Compound & Case & Theory & Remark & Result \\
\hline
the reaction CH2CH2CHC* → CHCH2CHC* + H* on Ir(211) & - & RPBE//rev-vdW-DF2 & - & forward activation barrier from the adsorbed reactant 0.33 eV \\
the reaction Al(CH3)3* → Al(CH3)2* + CH3* on Al-terminated θ-CuAl2(001) precovered with 2.2 acac per nm² & 1.83 nm² cell, acac: acetylacetonate & r2SCAN+rVV10//rev-vdW-DF2 & the same calculation in rev-vdW-DF2 missed its lab check on clean surfaces' barriers; the layer has a lower arrangement that the search missed; the layer rearranges into a higher form than its reference, and a lower one may exist; the barrier may be too low, as DFT didn't follow the whole path; getting through the layer probably has a higher barrier & forward activation barrier from the adsorbed reactant 0.82 eV; TS energy vs. gas-phase reactant 0.33 eV \\
the reaction C2H6* → 2 CH3* on N-terminated ε-TaN(10-11) & - & r2SCAN+rVV10//rev-vdW-DF2 & the same calculation in rev-vdW-DF2 missed its lab check & forward activation barrier from the adsorbed reactant 1.83 eV; TS energy vs. gas-phase reactant 1.14 eV \\
the reaction P2* → 2 P* on Al-terminated RuAl(100) & - & r2SCAN+rVV10//rev-vdW-DF2 & the same calculation in rev-vdW-DF2 missed its lab check; the top lies below the separated reactants or products & forward activation barrier from the adsorbed reactant -0.03 eV \\
reaction Si2* → 2 Si* on Co/Si-terminated CoSi(100) & - & RPBE//rev-vdW-DF2 & the saddle has no imaginary mode on a rigid slab; the top lies below the separated reactants or products & forward activation barrier from the adsorbed reactant 0.30 eV \\
dissociation of adsorbed SiBr2CH3 into adsorbed CH3 and SiBr2 on the Si-terminated TaSi2(10-12) surface & - & RPBE//rev-vdW-DF2 & - & forward activation barrier from the adsorbed reactant 0.82 eV \\
reaction Ti(CH3CH(CH3)O)* → Ti(CH3C(CH3)O)* + H* on Al-terminated Al3Ti(110) & - & RPBE//rev-vdW-DF2 & the barrier may be too low, as DFT didn't follow the whole path & forward activation barrier from the adsorbed reactant 1.24 eV \\
surface reaction MoO2Cl2_ads → MoO2Cl_ads + Cl_ads on Mo(321) with 10.8 × 10¹⁴ cm⁻² of preadsorbed O & surface cell area 1.11 nm² & r2SCAN+rVV10//rev-vdW-DF2 & the same calculation in rev-vdW-DF2 missed its lab check on clean surfaces' barriers; the layer rearranges into a higher form than its reference, and a lower one may exist; an adsorbed state may be short-lived; further bonds break past the saddle & forward activation barrier from the adsorbed reactant 0.21 eV \\